Computed values

Q: What does SevenNet-0 (machine-learned potential) give for a neutral Ta vacancy (8-fold site) in Ta3WRu2 in P4/mmm (24-atom cell, from the pure elements)?
A: The defect formation energy is 1.90 eV.